crystal & symmetry & method & theoretical smallest direct gap [eV] \\
\hline
matlockite-type BaFI & P4/nmm & PBE & 4.297 \\